First-principles data

* CoFeO2(OH)2 [Pmc21]: r²SCAN+U+rVV10 magnetic moment 0.00 μB/atom
* YMnGa [Amm2]: r²SCAN magnetic moment 0.33 μB/atom
* Ba3Lu2O5Cl2 [I4/mmm]: optB86b-vdW magnetic moment 0.00 μB/atom
* Y3Mg2H4 [I4/mmm]: r²SCAN magnetic moment 0.00 μB/atom
* KInTe2 [I4/mcm]: HSEsol magnetic moment 0.00 μB/atom
* BC8N [P3m1]: r²SCAN+rVV10 magnetic moment 0.00 μB/atom
* EuYIF4 [P4/nmm]: r²SCAN (remark: the magnetic order is undecided) magnetic moment 1.00 μB/atom
* perovskite LaPdO3: r²SCAN magnetic moment 0.00 μB/atom